Simulation summary

Ir₃P₃I₅Cl in P31m, no. 157 / vdW-DF2 / formation energy -0.43 eV per atom
Y₃AsBi₂ in P3̄m1, no. 164, at the lattice parameters of Y₃PBi₂ / MACE-MPA-0 (machine-learned potential) / lowest optical phonon at the zone centre (negative if imaginary) 71.21 cm⁻¹
TiCdTeO₆ in P312, no. 149 / r²SCAN+rVV10 / calculated smallest direct gap 3.016 eV
CuLa₂ in Pnnm, no. 58 / r²SCAN+SOC / calculated band gap 0.00 eV
Pd₃ScAl₂ in P4/mmm, no. 123 / r2SCAN / volume 15.4 Å³ per atom
HgCu₂Br₂I₂ in P1, no. 1 / GFN1-xTB (tight binding) / mean electron effective mass 0.27 electron masses
TiAg₂Li₂S₄ in I4̄2m, no. 121 / PET-OMAD-S+D3(BJ) (machine-learned potential) / formation energy -0.98 eV per atom
Ti₂HfN in Cmmm, no. 65 / HSE03 / calculated band gap 0.00 eV
ordered Mg₀.₂₅Zn₀.₇₅ZrBi in I4mm, no. 107 / r2SCAN / density of states within about 0.4 eV of the Fermi level 0.443 states/eV per atom / highest zone-centre vibration of the computed cell 280.4 cm⁻¹ / energy of mixing from MgZrBi and ZnZrBi in the P4/nmm structure 10.46 meV/atom
Cd2Hg3STe4 in Cm, -2.4% uniaxial strain along [010] / r2SCAN (remark: without LO-TO splitting) / highest zone-center phonon frequency 255 cm⁻¹
cadmium nitride (Cd₃N₂) in C2/m, no. 12, at the lattice parameters of Ca₃N₂ / PBEsol / density of states within about 0.4 eV of the Fermi level 0.202 states/eV per atom
SnPd₂Au₂Sb in R3m, no. 160 / r2SCAN / formation energy -0.15 eV per atom